First-principles data

Compound & Symmetry & Functional & Result \\
\hline
Al6Rh5Mg & Immm & r2SCAN & average volume per atom 13.7 Å^3/atom \\
perovskite-type Rh3NdB & - & r2SCAN & C11 330 GPa; C12 113 GPa; C44 70.1 GPa \\
CuNi4Y & P-6m2 & r2SCAN & average volume per atom 13.4 Å^3/atom \\
Ca2Au3Zn5 & P-4m2 & r2SCAN & Ca 3d partial density of states at the Fermi level per eV per Ca atom 0.48; Au 5d partial density of states at the Fermi level per eV per Au atom 0.054; Zn 3d partial density of states at the Fermi level per eV per Zn atom 0.006 \\
Sc3N2 & R-3m & r2SCAN & σ_abs/V for a small spherical nanoparticle in water at λ = 400–700 nm 22 μm²/μm³; σ_abs/V for a small spherical nanoparticle in water at λ = 700–1350 nm 11 μm²/μm³ \\
RaSbO2Br & Cmcm & r2SCAN & electric field gradient (EFG) Vzz at radium nuclei -5.24 ×10²¹ V/m²; η of the EFG at Ra 0.57; electric field gradient (EFG) Vzz at antimony nuclei -28.3 ×10²¹ V/m²; η of the EFG at Sb 0.30; absolute value of the nuclear quadrupole coupling constant of antimony 372 MHz; frequency of the uppermost Sb NQR line 110 MHz \\
AuZr4N2 & Cmcm & r2SCAN & DOS(EF) (with SOC) 0.42 per eV per atom \\
Zn3CuPd2Zr3 & P-62m & r2SCAN & average net Bader charge per Zr atom 1.62 e; average net Bader charge per Pd atom -1.63 e; average net Bader charge per Cu atom -0.73 e; average net Bader charge per Zn atom -0.30 e \\
CuPdRh2Sc4 & R-3m & r2SCAN & Sc–Cu nearest-neighbor distance 2.79 Å; Sc–Rh nearest-neighbor distance 2.79 Å; Sc–Pd nearest-neighbor distance 2.81 Å \\
CaZrBi & P4/nmm & r2SCAN+rVV10 & n(Zr 4d) per atom summed over filled states 3.2; occupied Zr 4d band centre relative to EF -1.20 eV; n(Bi 6s) per atom summed over filled states 1.7; occupied Bi 6s band centre relative to EF -11.28 eV; n(Bi 6p) per atom summed over filled states 4.4; occupied Bi 6p band centre relative to EF -2.86 eV \\
Ga5Ir6Mn & Immm & r2SCAN & C44 99.4 GPa; C55 82.2 GPa; C66 106 GPa \\
Ga4Ni5Sr2 & Fmmm & r2SCAN & n(Ni 3d) per atom summed over filled states 8.9; occupied Ni 3d band centre relative to EF -1.83 eV; n(Ga 4s) per atom summed over filled states 1.4; occupied Ga 4s band centre relative to EF -6.68 eV; n(Ga 4p) per atom summed over filled states 2.5; occupied Ga 4p band centre relative to EF -2.91 eV \\